r²SCAN run on RhP3H6 [R-3c] finished: formation energy from the elements = -0.1 eV per atom
GGA-PBE run on Sr₂TlI₅ [I4cm] finished: formation energy from the elements = -1.4 eV per atom
GGA-PBE run on V₂Ta₃Ge₃B [P6₃/mcm] finished: formation energy from the elements = -0.5 eV per atom
r2SCAN+rVV10 run on Na2CuBe3P3 [Cmcm] finished: formation energy from the elements = -0.4 eV per atom
r²SCAN run on full-Heusler GaTaRu₂ finished: formation energy from the elements = -0.7 eV per atom
r2SCAN+rVV10 run on BiK [P2₁/c] finished: formation energy from the elements = -0.5 eV per atom
r²SCAN run on KTcO₅P [Fdd2] finished: formation energy from the elements = -2.1 eV per atom
GGA-PBE run on KInSnS4 [P21/m] finished: formation energy from the elements = -0.7 eV per atom
r²SCAN run on YNiPb [P-62m] finished: formation energy from the elements = -0.5 eV per atom
GGA-PBE run on TiMnNaI₇ [R3] finished: formation energy from the elements = -0.7 eV per atom
GGA-PBE run on TbRhSn [P-62m] finished: formation energy from the elements = -0.9 eV per atom
r2SCAN+rVV10 run on TaMoSe4 [P-6m2] finished: formation energy from the elements = -0.8 eV per atom
r²SCAN run on Al₄Zr [P4/nmm] finished: formation energy from the elements = -0.4 eV per atom
r2SCAN+U run on TaPaRb₂O₆ [Fm3̄m] finished: formation energy from the elements = -3.2 eV per atom
r²SCAN run on Al₂Ca₄Si₂O₁₁ [C2] finished: formation energy from the elements = -3.3 eV per atom
r²SCAN run on BiSn₂Pd [P3̄m1] finished: formation energy from the elements = -0.2 eV per atom